Calculated properties

Task: estimate the r²SCAN+rVV10 result for AlRbSe2 (space group No. 70).
Answer: vibrational free energy (50 K) 28 meV/atom, vibrational free energy (100 K) 21 meV/atom, vibrational free energy (200 K) -5 meV/atom, vibrational free energy (298 K) -42 meV/atom, vibrational free energy (600 K) -198 meV/atom and vibrational free energy (1000 K) -463 meV/atom

Task: estimate the r2SCAN meta-GGA result for BiGaPt2Zr2 (space group No. 122).
Answer: static dielectric constant 21.9

Task: estimate the r2SCAN meta-GGA result for RhPSe (space group No. 198).
Answer: strongest Raman line 225 cm-1, strongest Raman line percent of area 39, strongest Raman line efficiency 4500 ×10⁻⁹ per cm per sr, total Raman efficiency 12000 ×10⁻⁹ per cm per sr and mean electronic permittivity 17.36

Q: What does r2SCAN meta-GGA give for Mg2BiNa3O6 (space group No. 12) (absolute temperature 300 K)?
A: The median free path (heat carriers) is 29 nm, the median speed (heat carriers) is 3.4 km/s and the median lifetime (heat carriers) is 7.7 ps.

Task: estimate the r²SCAN+U result for MnSr2Si2O7 (space group No. 113).
Answer: formation energy -3.14 eV/atom

Task: estimate the r²SCAN and r²SCAN+rVV10 result for C8H6O5Zn (space group No. 15).
Answer: static dielectric constant 5.1

Q: What does r²SCAN+U give for IrCoLaO6 (space group No. 149)?
A: The computed least direct gap is 0.62 eV and the computed band gap with spin-orbit coupling is 0.53 eV.

Task: estimate the r²SCAN + spin-orbit coupling result for hole-type charge carriers in Ge4Te3S (space group No. 13) (remark: The undoped crystal's own electrons and holes change the coefficient by 10 μV/K or more up to 10¹⁸ per cm³ at 600 K and up to 10¹⁹ at 900 K, and the second set's often at heavier doping and lower temperature too. Those values hang on the gap, and on giving electrons and holes the same relaxation time. r2SCAN usually makes a gap too narrow. HSE06 gives these bands a gap of 0.65 eV).
Answer: Seebeck coefficient at 900 K (doping 1e+18 per cm³) 105 μV/K, Seebeck coefficient at 900 K (doping 1e+19 per cm³) 244 μV/K, Seebeck coefficient at 900 K (doping 1e+20 per cm³) 245 μV/K and Seebeck coefficient at 900 K (doping 1e+21 per cm³) 99 μV/K

Task: estimate the HSE06 + spin-orbit coupling result for Ba2Ca2Bi2Se (space group I4/mmm).
Answer: undoped conductivity over relaxation time (a, 300 K) 0.00030 ×10¹⁸ per Ω m s, undoped conductivity over relaxation time (a, 600 K) 0.065 ×10¹⁸ per Ω m s, undoped conductivity over relaxation time (a, 900 K) 0.48 ×10¹⁸ per Ω m s, undoped conductivity over relaxation time (c, 300 K) 6.6e-05 ×10¹⁸ per Ω m s, undoped conductivity over relaxation time (c, 600 K) 0.017 ×10¹⁸ per Ω m s and undoped conductivity over relaxation time (c, 900 K) 0.13 ×10¹⁸ per Ω m s

Q: What does r2SCAN meta-GGA give for enargite Cu3AsS4 (absolute temperature 300 K)?
A: The frequency below which heat is carried in 100 nm grains (50%) is 50 cm-1 and the frequency below which heat is carried in 100 nm grains (90%) is 106 cm-1.

Task: estimate the r²SCAN+rVV10 and r²SCAN result for ZnHgSe2 (space group No. 8) (remark: signs depend on the cell's orientation).
Answer: piezoelectric strain coefficient (d31) 1.0 pC/N, piezoelectric strain coefficient (d32) -3.7 pC/N, piezoelectric strain coefficient (d33) 2.2 pC/N and piezoelectric strain coefficient (d35) -7.0 pC/N

Q: What does r2SCAN meta-GGA give for rock-salt magnesium sulfide?
A: The rms displacement along one axis (Mg, 0 K) is 5.9 pm, the rms displacement along one axis (Mg, 300 K) is 9.7 pm, the rms displacement along one axis (S, 0 K) is 5.1 pm and the rms displacement along one axis (S, 300 K) is 8.4 pm.

Q: What does PBEsol + spin-orbit coupling give for D019 Ir3Mo?
A: The root mean square Fermi speed is 0.49 ×10⁶ m/s, the coupling weighted logarithmic mean phonon energy is 19 meV, the coupling weighted root mean square phonon energy is 20 meV, the lambda times mean square phonon energy is 150 meV², the phonon energy below which half of lambda lies is 19 meV and the highest phonon energy is 32 meV.

Task: estimate the r²SCAN+U result for CrInSbO6 (space group No. 102) (absolute temperature 300 K).
Answer: median free path (heat carriers) 47 nm, median speed (heat carriers) 3.5 km/s and median lifetime (heat carriers) 12 ps

Task: estimate the r2SCAN meta-GGA result for PrNaO2 (space group No. 141).
Answer: highest phonon frequency 573 cm-1, highest longitudinal phonon frequency at gamma 568 cm-1, mean phonon frequency 252 cm-1, Debye temperature of the mean phonon frequency 483 K, widest phonon gap 0 cm-1 and zero point energy 46.8 meV/atom

Q: What does r2SCAN meta-GGA give for RuGaF6 (space group No. 148) (absolute temperature 300 K)?
A: The frequency below which heat is carried (50%) is 72 cm-1 and the frequency below which heat is carried (90%) is 176 cm-1.